Computed values

crystal & symmetry & theory & E$_{f}$ [eV/atom] \\
\hline
orthorhombic Mn$_{5}$Ge$_{2}$ & Ibam, orthorhombic & r²SCAN & -0.17 \\
La15Cu16AuO48 & Cm & r2SCAN+U & -2.12 \\
orthorhombic Na$_{3}$Er$_{4}$CuPd$_{24}$O$_{32}$ & Imm2, orthorhombic & GGA-PBEsol & -1.12 \\
tetragonal RhPd$_{3}$In$_{3}$Ga & P4/nmm, tetragonal & r²SCAN & -0.55 \\
orthorhombic HfGa$_{23}$Al$_{8}$Sb$_{32}$ & Imm2, orthorhombic & r2SCAN+rVV10 & -0.19 \\
perovskite ScVO$_{3}$ & - & r2SCAN+U & -3.20 \\
monoclinic NaCaMnV$_{2}$(PO$_{4}$)$_{3}$ & C2/c, monoclinic & r2SCAN+U & -2.63 \\
tetragonal Pb$_{4}$CdTe$_{5}$ & I4/m, tetragonal & r2SCAN+rVV10 & -0.46 \\
tetragonal Ba$_{8}$Hf$_{6}$O$_{19}$ & P4/mmm, tetragonal & r²SCAN & -3.46 \\
tetragonal SrGa$_{2}$Te$_{4}$ & I422, tetragonal & r2SCAN+rVV10 & -0.86 \\
triclinic TlIn$_{5}$GaO$_{9}$F$_{3}$ & P1, triclinic & r2SCAN+rVV10 & -1.99 \\
triclinic Sr$_{8}$Ga$_{16}$S$_{31}$ & P1, triclinic & HSE & -1.30 \\